{"compound": "NbOI2-structured monolayer TaOBr2", "system": "PE phase, fully optimized cell", "method": "GGA-PBEsol", "remark": "not checked against measurements; it has no polar well", "energy relative to the polar form [meV per 8-atom cell]": 0.0}
{"compound": "2D NbOFCl of NbOI2 type with alternating Cl–F bridge order and metal pairing across Cl", "system": "with no polar displacement, on the polar form's lattice", "method": "r2SCAN meta-GGA", "remark": "not checked against measurements", "energy relative to the polar form [meV per 8-atom cell]": 37.59}
{"compound": "single-layer NbOI2 sheet with the NbOI2-type lattice", "system": "nonpolar phase at the polar phase's lattice constants, under +4% biaxial strain", "method": "GGA-PBEsol", "remark": "not checked against measurements", "energy relative to the polar form [meV per 8-atom cell]": 209.42}